Relaxed structures from a DFT study of Zn on Al's site near the interface of amorphous Al2O3 on amorphous InGaZn4O7

They can include metastable forms and reference structures, such as a clean host or a free molecule. Learned potentials proposed many of the starting structures, and made any amorphous part.

A periodic cell (Al103Ga22In22O310Zn89, charge -1), relaxed in HSE06:
546
Lattice="11 11 0 -11 11 0 0 0 25.5228" pbc="T T T"
O 2.213 11.261 0.047
Al 3.623 12.319 0.065
Zn 3.399 15.361 0.104
Zn 2.925 4.03 0.189
O -2.369 7.682 0.225
Zn 0.609 12.304 0.179
O 5.373 14.909 0.247
O -2.43 18.779 0.187
Al -0.287 4.614 0.344
Zn 0.995 1.425 0.43
Zn -5.92 8.628 0.372
Zn 5.151 8.828 0.403
Ga -4.428 11.436 0.446
Al -0.324 15.571 0.352
Zn 2.183 18.053 0.434
Zn -0.486 18.887 0.41
Zn -0.33 7.882 0.461
O -3.987 9.669 0.526
Ga 6.675 11.513 0.521
In -3.528 16.889 0.522
O 7.061 9.759 0.6
O -4.672 15.181 0.576
O 3.259 8.786 0.72
O -7.808 8.96 0.716
In -3.36 5.788 0.826
O -8.051 12.687 1.111
O 3.024 5.651 1.289
O -4.994 7.159 1.353
O 5.947 7.338 1.381
Zn -2.285 13.12 1.403
Zn 8.672 13.314 1.381
O 2.978 16.655 1.439
O 3.969 12.843 1.718
O -0.496 1.599 1.804
O -0.442 12.48 1.837
O -4.528 12.32 1.999
O -3.226 3.96 2.089
In 7.73 8.365 2.14
In -3.234 8.473 2.102
O 6.901 12.378 2.123
O -0.078 15.468 2.141
O 0.924 18.606 2.127
O -0.208 4.581 2.151
O 0.761 7.703 2.177
Zn 4.467 6.536 2.317
In 5.709 14.18 2.299
Zn 1.385 5.864 2.363
In -4.897 14.375 2.437
Zn 4.484 17.503 2.363
Zn 2.388 8.839 2.512
O -2.653 17.36 2.48
Zn -8.571 8.957 2.565
Zn 1.38 16.689 2.614
O -2.508 6.582 2.668
Zn 10.612 10.899 2.711
O -2.835 14.31 2.735
Zn -0.219 10.838 2.805
Ga -8.068 12.024 2.816
O -1.455 20.279 2.947
O -1.487 9.384 2.979
O -9.413 10.682 2.98
Zn 0.363 2.894 3.131
O 1.735 10.629 3.084
Ga 3.07 11.943 3.072
Zn 0.326 13.769 3.194
O 4.958 4.971 3.333
O 4.891 15.879 3.323
O -7.171 7.939 3.582
O 3.799 7.922 3.61
O -4.067 9.607 3.6
O 6.978 9.569 3.642
Zn -0.338 18.792 3.628
O 2.217 2.522 3.707
In -2.032 4.821 3.677
Zn -0.5 7.756 3.654
O -6.724 11.168 3.683
In -1.954 15.838 3.724
Zn -4.759 11.632 3.788
O 2.21 13.437 3.826
O 4.441 11.023 3.863
Zn 6.339 11.648 3.87
O 1.976 5.496 4.349
Zn -5.651 8.874 4.439
Zn 5.26 8.983 4.436
O 5.55 13.546 4.393
O -5.488 13.6 4.372
O 2.039 16.499 4.472
In 3.5 3.913 4.558
Ga 8.635 9.989 4.593
Ga -2.363 10.061 4.595
O -0.754 3.411 4.705
O 10.243 11.159 4.732
In 3.468 14.85 4.67
Zn -5.212 5.727 4.838
O -0.71 11.182 4.797
O -0.651 14.389 4.827
Zn 5.793 5.795 4.878
O -0.922 17.34 4.937
O 1.009 19.456 4.95
O -1.044 6.329 5.039
O 0.924 8.398 4.964
Zn -9.936 10.426 5.009
Zn 2.614 7.325 5.061
Zn 2.683 18.351 5.085
Zn 1.052 10.344 5.172
O -3.405 5.024 5.316
O -3.365 11.474 5.285
O 7.675 11.405 5.379
O -3.361 16.098 5.37
O -4.64 7.389 5.57
O 6.366 7.44 5.61
Zn -6.808 11.523 5.596
In 0.447 4.885 5.693
Zn 4.265 11.505 5.744
O -2.07 8.664 5.768
In 0.482 15.876 5.772
O -2.022 19.619 5.778
Ga -2.853 6.888 5.897
Zn 9.418 12.533 5.933
Zn -1.542 12.642 5.881
Ga -2.874 17.901 5.959
O 4.646 4.683 6.079
O -5.954 9.801 6.103
O 4.675 15.665 6.097
O 5.067 9.767 6.214
O -8.636 11.228 6.187
O 2.411 11.248 6.226
In -4.563 14.245 6.188
In 6.459 14.246 6.208
In -0.213 18.996 6.644
O 1.8 3.602 6.669
In -0.27 7.981 6.672
O 1.901 14.612 6.706
O 3.257 7.734 6.848
Zn -4.418 10.876 6.843
O -7.71 7.753 6.87
Zn 6.621 10.813 6.93
Zn 1.503 1.685 7.02
O -5.696 12.482 6.958
O 5.38 12.48 7.048
Zn 1.523 12.704 7.025
O -2.834 13.438 7.139
Zn -5.659 8.223 7.245
O 8.193 13.459 7.151
Zn 5.32 8.155 7.251
O 0.572 6.175 7.42
Zn -8.245 9.621 7.427
Zn 2.777 9.596 7.447
O 0.592 17.196 7.435
O -0.308 1.455 7.595
O 0.763 9.466 7.589
O -0.285 12.518 7.607
O -2.241 6.963 7.726
O 0.787 20.388 7.702
O -2.222 17.945 7.758
Zn 4.681 5.138 7.966
Zn 4.705 16.167 7.973
Zn 2.329 6.809 8.241
O -4.749 15.056 8.199
O 6.262 15.067 8.216
Zn 2.35 17.839 8.267
O -4.288 9.672 8.377
Zn -1.292 2.869 8.543
Ga 1.968 3.848 8.518
O -5.374 6.803 8.532
O 6.768 9.652 8.464
Zn -6.773 12.202 8.543
Zn -1.308 13.884 8.539
O 5.613 6.766 8.55
Zn 4.236 12.194 8.597
Ga 2.009 14.855 8.563
Zn 0.045 10.882 8.656
Zn 0.048 21.852 8.681
Zn -3.681 5.658 8.844
Zn -4.002 13.386 8.808
Zn 6.996 13.382 8.812
Zn -3.689 16.642 8.848
O -7.163 10.316 8.915
O 3.844 10.31 8.931
O -8.454 13.127 8.883
O 2.573 13.14 8.943
Zn -0.736 5.731 8.953
Zn -0.734 16.747 8.966
O 3.115 5.129 9.113
In -2.719 8.566 9.11
O 3.15 16.149 9.139
In 8.337 8.538 9.172
O -2.205 4.489 9.337
O -2.2 15.487 9.346
O 0.395 4.008 9.42
O 0.422 15.053 9.432
O 9.506 10.149 9.729
O -1.514 10.155 9.675
O 2.403 7.724 9.884
O -5.323 12.424 9.915
O 5.692 12.419 9.947
O 2.421 18.713 9.928
Zn -5.32 10.275 10.071
Zn 5.7 10.251 10.106
O -2.44 13.066 10.084
O 8.566 13.058 10.086
O -0.515 7.12 10.278
O -9.823 10.988 10.293
O 1.167 10.989 10.277
O -0.525 18.127 10.303
O -3.453 7.132 10.403
Zn -5.473 7.305 10.399
Zn 5.531 7.287 10.41
O -3.453 18.103 10.429
In -8.153 9.631 10.688
In 2.845 9.624 10.687
Ga -2.438 11.391 10.817
Ga 8.564 11.392 10.848
In -8.842 12.711 10.978
In 2.148 12.705 11.008
Ga -2.573 3.694 11.104
Ga 1.116 7.262 11.076
Ga -2.575 14.696 11.118
Ga 1.108 18.276 11.099
Zn 3.474 5.11 11.227
O -6.23 8.873 11.245
O 4.762 8.853 11.25
Zn 3.479 16.134 11.232
O -3.828 10.391 11.339
Zn 0.402 4.403 11.384
Zn -0.228 9.976 11.381
O 7.179 10.391 11.382
Ga -5.598 13.479 11.393
Ga 5.412 13.486 11.402
O -4.393 14.9 11.369
O 6.61 14.908 11.357
Zn 0.41 15.425 11.396
Zn -0.211 20.995 11.432
O -7.296 14.188 11.471
O 3.718 14.209 11.553
Zn -1.998 6.978 11.704
Zn -2.008 17.96 11.744
O -1.405 4.948 11.838
O -7.502 11.331 11.816
O 3.496 11.327 11.808
O 4.948 6.143 11.949
O -6.047 6.17 11.948
O -1.4 15.941 11.863
O 1.196 8.828 12.031
O 1.71 5.761 12.057
O 1.716 16.78 12.087
O 1.202 19.83 12.065
O 0.733 2.663 12.156
O -1.214 11.439 12.163
O 9.784 11.443 12.2
O 0.724 13.678 12.162
O -1.608 8.679 12.63
O -1.59 19.652 12.668
Zn -4.526 5.315 12.773
Zn -4.537 16.301 12.801
O -2.54 2.655 12.899
O -2.54 13.65 12.905
Zn 4.714 7.847 12.981
Zn -6.275 7.877 12.98
Zn -3.274 9.598 13.014
Zn 7.739 9.57 13.035
Ga -0.807 1.999 13.14
O -5.362 12.639 13.13
O 5.637 12.63 13.134
Ga -0.816 12.985 13.115
Al -6.875 11.548 13.418
Al 4.121 11.541 13.412
O -3.006 6.253 13.61
O -3.004 17.239 13.632
Zn 0.01 8.606 13.672
Zn 0.02 19.584 13.717
Zn -1.339 5.299 13.787
Zn -1.333 16.303 13.821
O 2.983 7.537 13.869
O 3.019 18.554 13.912
Al 1.985 6.069 14.025
Zn 4.29 14.267 14.032
Zn 1.577 2.698 14.148
O -4.664 8.337 14.112
O 6.319 8.309 14.106
Ga -3.887 13.429 14.129
Ga 7.111 13.426 14.116
Zn -6.683 14.258 14.146
Al 2.022 17.089 14.051
O 2.74 4.437 14.233
O 0.194 6.701 14.193
Zn 1.555 13.713 14.162
O -6.776 10.004 14.347
O 4.219 9.991 14.316
O -7.802 12.671 14.291
O 3.175 12.672 14.261
O 6.167 15.071 14.32
O 2.728 15.45 14.257
O 0.244 17.68 14.278
O 0.197 1.263 14.435
O -0.442 3.754 14.367
O 0.182 12.27 14.42
O -0.451 14.761 14.409
O -4.821 15.07 14.366
O -3.795 10.644 14.616
O 7.205 10.602 14.623
O 1.224 9.654 14.816
O 1.235 20.645 14.847
Al 2.838 8.936 14.918
Al -3.433 7.329 14.968
Al -8.149 8.946 14.97
Al -3.456 18.313 14.992
Al 5.767 9.741 15.254
Al -5.22 9.777 15.264
Al 0.355 11.018 15.548
Al -10.633 11.016 15.574
O -1.964 7.848 15.835
O -3.215 12.893 15.785
O 7.777 12.862 15.763
O 1.748 5.981 15.94
O -2.003 18.852 15.863
O 4.323 5.697 16.03
Al 0.139 6.727 16.019
O -1.296 10.438 15.955
O 9.719 10.433 15.985
Al -2.887 11.188 15.992
Al 8.113 11.156 15.988
Al 5.882 15.76 16.036
O 4.362 16.697 16.032
O 1.867 17.031 16.03
Al -0.234 3.801 16.087
O 4.578 14.235 16.146
Al -0.237 14.788 16.124
Al -5.121 15.769 16.096
Al 0.231 17.712 16.099
Al 2.915 4.473 16.157
O -4.131 6.354 16.246
O -6.397 14.25 16.216
Al 2.985 15.425 16.16
O -4.199 17.361 16.245
O 1.493 3.254 16.256
O 1.496 14.269 16.267
O -0.959 5.434 16.525
O 5.319 11.144 16.542
O -7.836 8.454 16.621
O 3.176 8.459 16.555
O -5.667 11.177 16.574
O -0.877 16.436 16.614
O -4.682 8.888 16.701
O 6.306 8.863 16.702
O -3.646 4.131 16.931
O 0.325 8.197 17.043
Al -1.268 8.982 16.959
O 0.89 11.557 17.048
O -3.607 15.156 17.007
Al -1.279 19.964 16.982
O -10.058 11.532 17.068
Al 4.838 12.766 17.091
O 0.329 19.205 17.08
O -1.156 2.869 17.182
Al -6.159 12.787 17.175
O -1.158 13.89 17.248
Al -2.548 5.412 17.448
Al 3.467 17.494 17.406
Al 1.629 2.005 17.541
Al 3.556 6.469 17.469
Al 1.618 13.002 17.526
Al -3.047 13.537 17.547
Al 7.966 13.547 17.499
Al -2.436 16.35 17.569
O 7.718 10.938 17.72
O -3.272 10.988 17.73
Al 6.437 7.432 17.808
Al -4.604 7.467 17.81
Al 1.924 8.671 17.788
O 3.012 4.759 17.936
O 3.282 12.521 17.918
O 3.07 15.717 17.946
Al 1.91 19.686 17.871
Al -4.932 10.242 17.985
Al 6.053 10.206 17.965
O -7.718 12.518 17.987
O 6.167 13.307 18.188
O -4.816 13.317 18.27
O -6.016 6.591 18.449
O 5.069 6.503 18.457
O -3.256 6.599 18.576
O 2.463 7.252 18.605
O -3.198 17.585 18.587
O 2.373 18.192 18.625
O -1.53 9.418 18.659
O -1.515 20.394 18.689
O 2.176 10.056 18.811
O 1.07 2.96 18.906
O -8.803 10.044 18.921
O 1.089 13.927 18.925
Al -0.819 3.103 19.016
O -1.903 4.555 18.971
O 8.808 12.861 19.028
O -4.973 8.815 19.085
O 5.978 8.79 19.086
O -2.198 12.878 19.078
Al -0.798 14.054 19.102
O -1.817 15.558 19.114
Al -2.072 11.121 19.243
Al 8.922 11.098 19.212
Al 3.307 11.335 19.236
O -5.931 11.093 19.339
O 5.062 11.098 19.299
Al -7.69 11.349 19.328
Al 2.495 4.227 19.527
Al 2.497 15.169 19.5
Al 5.719 14.057 19.697
Al -5.262 14.067 19.797
O -4.574 4.649 20.023
O 1.101 5.385 19.986
Al -1.009 8.459 20.03
O -7.043 14.171 20.03
Al -2.814 5.575 20.102
Al -5.826 5.893 20.059
Al 5.221 5.894 20.113
O 0.716 8.409 20.108
O 3.921 14.046 20.082
O -4.514 15.66 20.084
O 1.115 16.278 20.075
Al -0.993 19.484 20.098
Al -2.806 16.59 20.181
O 0.735 19.405 20.21
Al 2.029 6.986 20.3
O -0.348 11.234 20.284
O 10.649 11.235 20.266
Al 2.011 17.94 20.336
O -1.614 6.914 20.426
Al 1.164 10.133 20.402
Al -5.928 8.587 20.547
Al -9.812 10.15 20.524
O 7.737 10.771 20.531
O -1.663 17.97 20.504
O 3.561 5.672 20.587
Al 5.027 8.622 20.57
O -3.257 10.84 20.564
O 3.567 16.499 20.621
O -0.563 3.146 20.834
Al 6.088 11.302 20.821
O 2.433 11.413 20.781
O 3.289 8.392 20.94
Al -4.923 11.329 20.871
O -8.509 11.406 20.906
O -0.486 14.002 20.939
O -7.628 8.218 20.956
O 5.885 13.02 21.116
O -5.102 7.099 21.171
O 5.821 7.146 21.232
O -5.272 13.003 21.22
Al 0.527 4.447 21.328
Al 0.525 15.351 21.429
Al -0.448 1.535 21.52
O -1.538 9.128 21.591
O -5.654 9.921 21.649
O 5.285 9.971 21.648
Al -0.282 12.414 21.679
O -1.493 20.172 21.665
O 2.248 3.824 21.775
Al 4.237 13.56 21.805
Al -6.974 13.796 21.837
O -2.58 5.441 21.96
O 2.132 14.71 22.021
O -2.629 16.497 22.046
O 1.856 6.685 22.11
Al -1.889 7.21 22.15
O 1.865 17.576 22.138
Al -2.577 10.466 22.215
Al 8.396 10.482 22.208
Al -1.965 18.236 22.233
O 0.968 10.003 22.333
O -10.012 10.014 22.434
O 9.099 12.17 22.426
Al 3.295 5.38 22.452
Al 3.244 16.246 22.486
Al 2.344 11.288 22.573
O -1.782 12.109 22.555
O 0.791 1.655 22.737
Al -7.929 7.953 22.735
Al 2.884 8.156 22.685
Al -8.869 11.463 22.731
O -6.288 15.218 22.687
O 3.95 12.121 22.773
O 4.618 14.992 22.814
O -0.03 4.862 22.939
O 1.044 12.559 22.946
Al -4.953 7.065 23.036
O -4.146 11.221 23.024
O 6.815 11.271 23.004
O -7.405 12.511 23.021
O -0.243 15.779 22.976
Al 5.955 7.201 23.11
O -3.274 7.716 23.064
O 7.65 7.853 23.083
O 4.15 6.967 23.242
O -0.523 7.483 23.238
O 4.288 17.668 23.156
O -0.541 18.472 23.281
Al -0.354 9.267 23.381
O -7.546 9.635 23.421
Al -5.791 10.22 23.412
Al 5.077 10.55 23.378
Al -2.152 15.512 23.392
Al -0.385 20.291 23.39
Zn 1.218 3.37 23.527
Al -2.713 4.744 23.526
O 3.25 9.86 23.488
Al 7.84 12.619 23.547
O -3.544 14.313 23.497
O 7.282 14.268 23.453
Al -3.135 12.614 23.59
Al 0.84 6.343 23.66
Al 0.828 17.312 23.665
Al 1.601 14.229 23.761
O -2.024 9.857 23.858
O 8.973 9.962 23.884
O 2.42 5.165 24.063
O -4.289 5.628 24.103
O -5.135 8.647 24.091
O 5.798 8.909 24.089
Al 5.815 15.076 24.087
O 2.243 16.023 24.075
O 1.905 7.89 24.198
O -4.658 16.816 24.179
O 2.004 18.781 24.198
Al -5.217 15.091 24.253
Al -3.217 8.754 24.559
Al 7.708 8.911 24.561
O -8.87 11.372 24.683
Al -8.836 9.537 24.805
O 2.965 13.687 24.786
Al -7.287 12.416 24.917
Al 2.125 9.522 25.03
O -5.968 11.211 24.965
O -6.576 14.041 24.991
O -1.939 4.622 25.141
O 0.303 9.563 25.077
O 5.071 11.42 25.097
O 0.367 14.135 25.108
O -1.923 15.742 25.143
O 0.353 20.451 25.09
Zn 3.128 6.746 25.193
O -2.955 12.342 25.311
O 8.037 12.475 25.268
O 0.345 6.142 25.41
O 0.356 17.138 25.444
O 0.879 3.327 25.451
